{"formula": "Cd3Sc3As3SeS2", "sg": "Cm, no. 8", "xc": "hybrid DFT (HSE06)", "remark": "doubtful: it includes the strain energy of another functional's geometry", "mixing enthalpy with respect to R3m CdScAsS and R3m CdScAsSe [meV/atom]": 0.036}